Computed values

| compound | system | theory | remark | log10[uptake rate on Mo(110) / uptake rate on SiO2] at 150 °C | log10[uptake rate on Mo(110) / uptake rate on SiO2] at 350 °C |
|---|---|---|---|---|---|
| bare Mo(110) versus amorphous SiO2 with 4.1 OH per nm² | initial uptake of (ethylcyclopentadienyl)(pyrrolyl)ruthenium with no inhibitor, precursor at 10 Pa | transition-state theory on optB88-vdW//r2SCAN+rVV10 (no better than guessing on published processes) | r2SCAN+rVV10 missed its lab check on sticking probabilities; first steps on ideal surfaces, not a film's selectivity; one patch of a glass that a learned potential made; the slab has a lower form; this approach missed its lab check on selectivity; uptake on Mo(110) may be too high; uptake on SiO2 is rough | 0.0 | 2.1 |